Simulation summary

| Crystal | Symmetry | Functional | Result |
|---|---|---|---|
| CaCoSn3 | I4mm, tetragonal | DFT-r2SCAN | nearest neighbours (Co–Sn) 2.40 Å; nearest neighbours (Ca–Sn) 3.33 Å |
| CsU2(PO4)3 | P2_1/c, monoclinic | r2SCAN+U | nearest neighbours (P–O) 1.53 Å; nearest neighbours (U–O) 2.20 Å; nearest neighbours (Cs–O) 3.09 Å |
| Rb3HgZn2F9 | P-3m1 | DFT-r2SCAN | nearest neighbours (Zn–F) 2.02 Å; nearest neighbours (Hg–F) 2.28 Å; nearest neighbours (Rb–F) 2.96 Å |
| Sm3ONSe2 | C2/m, monoclinic | DFT-r2SCAN | nearest neighbours (Sm–N) 2.22 Å; nearest neighbours (Sm–O) 2.33 Å; nearest neighbours (Sm–Se) 2.90 Å |
| Eu2Re2O7 | Ima2 | DFT-r2SCAN | nearest neighbours (Re–O) 1.94 Å; nearest neighbours (Eu–O) 2.26 Å |
| CaMg2Al2 | I4/mmm | DFT-r2SCAN | nearest neighbours (Al–Al) 2.55 Å; nearest neighbours (Mg–Al) 2.86 Å; nearest neighbours (Ca–Al) 3.37 Å |
| BiSc6Se4 | Cmcm, orthorhombic | DFT-r2SCAN | nearest neighbours (Sc–Se) 2.59 Å; nearest neighbours (Bi–Sc) 2.96 Å |
| EuPtSb | Pnma, orthorhombic | DFT-r2SCAN | nearest neighbours (Pt–Sb) 2.71 Å; nearest neighbours (Eu–Pt) 3.17 Å |
| Mg2Ag5Zn | Pbam, orthorhombic | DFT-r2SCAN | nearest neighbours (Ag–Zn) 2.77 Å; nearest neighbours (Mg–Ag) 2.84 Å |
| PdCuZn4 | C2/m | DFT-r2SCAN | nearest neighbours (Cu–Zn) 2.58 Å; nearest neighbours (Pd–Zn) 2.62 Å |
| Ba4Sr5 | P63/mcm | DFT-r2SCAN | nearest neighbours (Ba–Sr) 4.01 Å; nearest neighbours (Ba–Ba) 4.20 Å; nearest neighbours (Sr–Sr) 4.20 Å |
| Dy6IO12 | R-3, rhombohedral | DFT-r2SCAN | nearest neighbours (I–O) 2.02 Å; nearest neighbours (Dy–O) 2.20 Å |
| Ni6ZnAl | P-6m2, hexagonal | DFT-r2SCAN | nearest neighbours (Ni–Ni) 2.46 Å; nearest neighbours (Ni–Al) 2.50 Å; nearest neighbours (Ni–Zn) 2.50 Å |
| nickel metavanadate | Amm2, orthorhombic | r2SCAN+U | nearest neighbours (V–O) 1.57 Å; nearest neighbours (Ni–O) 1.94 Å |
| Tl3Mn2UTe6 | C2/m, monoclinic | r2SCAN+rVV10 | nearest neighbours (Mn–Te) 2.92 Å; nearest neighbours (U–Te) 3.01 Å; nearest neighbours (Tl–Te) 3.35 Å |
| Pd9SnBi2 | P4/mmm | DFT-r2SCAN | nearest neighbours (Pd–Pd) 2.81 Å; nearest neighbours (Pd–Sn) 2.81 Å; nearest neighbours (Pd–Bi) 2.88 Å |
| W5P4 | I4/m, tetragonal | DFT-r2SCAN | nearest neighbours (W–P) 2.39 Å |
| Ba7PdAg4 | Cm | DFT-r2SCAN | nearest neighbours (Ba–Pd) 3.17 Å; nearest neighbours (Ba–Ag) 3.31 Å |
| La2IrPd | Amm2, orthorhombic | DFT-r2SCAN | nearest neighbours (La–Ir) 2.96 Å; nearest neighbours (Ir–Pd) 2.97 Å |
| KNaAs3 | Fmmm, orthorhombic | r2SCAN+rVV10 | nearest neighbours (As–As) 2.39 Å; nearest neighbours (Na–As) 3.11 Å; nearest neighbours (K–As) 3.43 Å |
| Ba2Mg3In | R-3m | DFT-r2SCAN | nearest neighbours (Mg–Mg) 3.24 Å; nearest neighbours (Mg–In) 3.28 Å; nearest neighbours (Ba–In) 3.79 Å |
| Ac(CN2)Cl | P2_1/m, monoclinic | DFT-r2SCAN | nearest neighbours (C–N) 1.21 Å; nearest neighbours (Ac–N) 2.65 Å; nearest neighbours (Ac–Cl) 3.16 Å |
| IrAl5 | I4/mcm | DFT-r2SCAN | nearest neighbours (Ir–Al) 2.42 Å |
| La2Ga2BrCl | P3m1, trigonal | r2SCAN+rVV10 | nearest neighbours (Ga–Ga) 2.55 Å; nearest neighbours (La–Cl) 2.94 Å; nearest neighbours (La–Ga) 3.07 Å; nearest neighbours (La–Br) 3.09 Å |